DFT results

DFT (r2SCAN) run on SnHf2Rb2O7 (space group P-1) finished: cell volume per atom = 17.3 Å^3/atom
hybrid DFT (HSE06) run on CaAgSb (space group Pnma) finished: formation energy per atom = -0.80 eV atom⁻¹
r²SCAN+rVV10 run on LiAcSb2S (space group P4/nmm) finished: ΔE vs. competing phases = 44 meV per atom
hybrid DFT (HSE06) run on HgAsO3 (space group P-31m) finished: calculated minimum direct band gap = 2.86 eV
DFT (r2SCAN) run on C9H (space group C2/m) (remark: the magnetic order is undecided) finished: maximum on-site magnetic moment = 0.12 Bohr magnetons, magnetization = 0.02 T, magnitude of the spin polarisation P at the Fermi energy = 6 %, E(lowest non-FM order) − E(FM) = 55 meV per magnetic atom
r²SCAN+rVV10 run on LiSrN (space group P42/mmc) finished: formation energy per atom = -0.64 eV atom⁻¹
PET-OMAD, Reuss's bound at 300 K (on a structure that the potential relaxed and DFT didn't) run on TaSb (space group P6/mmm) finished: MLIP-predicted bulk modulus (Reuss average) at 300 K = 132 GPa
r²SCAN+rVV10 run on RuScSb (space group Pnma) finished: calculated density = 7.83 g cm⁻³, ΔE vs. competing phases = 59 meV per atom, atomisation energy per atom = 5.34 eV atom⁻¹, electronic DOS g(EF) = 0.21 per eV per atom
Boltzmann equation in PET-MAD, on a structure that the potential relaxed and DFT didn't run on Zn4HgO5 (space group C2/c), temperature: 300 finished: wave-like tunneling fraction of κL at 300 K from the Boltzmann transport equation with a machine learning potential = 3 %, Γ_4ph/Γ_total of heat-carrying modes (300 K, BTE, ML potential) = 10 %, phonon mean free path at 50% cumulative lattice thermal conductivity at 300 K (BTE, machine-learning potential) = 29.4 nm
DFT (r2SCAN) run on Tc4LuP2 (space group Cmmm) finished: lowest plasma frequency ωp along any direction = 2.05 eV, ωp (maximum over directions) = 4.14 eV, r.m.s. velocity on the Fermi surface = 4.29 10⁵ m/s, product of bulk resistivity and electron mean free path = 20.1 10⁻¹⁶ Ω m², (ρλ)_min (best transport axis) = 13.0 10⁻¹⁶ Ω m², resistivity–mean free path product along the least favorable axis = 41.8 10⁻¹⁶ Ω m²
DFT (r2SCAN) run on RhAlO3 (space group R3c) finished: magnetization M = 0.00 μB per atom
an independent-particle absorption spectrum (r²SCAN+rVV10, shifted to HSE06's gap) run on SnCsBr3 (space group Cmcm) finished: refractive-index anisotropy at 589 nm = 0.510, refractive index at 589 nm = 2.36, calculated offset of the absorption edge above Eg = 0.10 eV